Computed values

| Compound | Symmetry | Theory | ΔE_mix vs. P3m1 In₃SeF₇ and P3m1 In₃TeF₇ [meV/atom] |
|---|---|---|---|
| In₆TeSeF₁₄ | Cm | rev-vdW-DF2 | 0.701 |